Calculated properties

* Ra2Pu2O7 (space group Imma): r²SCAN+U closest Pu–O contact distance 2.02 Å, closest Ra–O contact distance 2.64 Å
* LaScPt2Ga (space group I-4m2): r²SCAN real part of the dielectric function at 633 nm -2.0, imaginary dielectric function ε_2(633 nm) 14
* Sr2RuCuN (space group P4/mmm): r²SCAN interband imaginary permittivity ε″ at 3 eV 6.1, interband imaginary permittivity ε″ at 5 eV 4.2
* Eu2(SO4)3 (space group R-3c): r²SCAN shifted to the HSE06 gap n_o(589 nm) 1.65, refractive index n in the crystallographic c direction at λ = 589 nm 1.60
* pyrochlore Dy2V2O7: r²SCAN+U mean atoms-in-molecules (AIM) basin volume for Dy 12.8 Å³, mean atoms-in-molecules (AIM) basin volume for V 7.0 Å³, mean atoms-in-molecules (AIM) basin volume for O 12.2 Å³
* HfWSi (space group Pnma): r²SCAN calculated E_g (with SOC) 0.00 eV
* C12H12Dy2N2O16 (space group P-1): r²SCAN+rVV10 shifted to the HSE06 gap index of refraction at 589 nm along a principal axis tilted 43° from a 1.60, index of refraction at 589 nm for light polarized almost perpendicular to the ac-plane 1.71, principal index of refraction at λ = 589 nm with vibration direction 23° from c 1.75
* Ca2Cu3Si (space group Cm): r²SCAN Ca 3d projected DOS at the Fermi level (states/eV per Ca atom) 0.41, Cu 3d projected DOS at the Fermi level (states/eV per Cu atom) 0.099, Si 3p projected DOS at the Fermi level (states/eV per Si atom) 0.63